Calculated properties

a near-interface Si dangling-bond defect (three C neighbors) in the polar-face SiO₂/4H-SiC stack after substitution of Al for the undercoordinated atom (at a depth of 0.8 Å in 4H-SiC, measured from interface 1 between its Si face (0001) and SiO₂) was studied in r²SCAN (remark: one site in one model; one charge is only metastable; the same calculation in HSE06 missed its lab check), where its defect level (0/-1) above E_V of 4H-SiC equals 3.11 eV.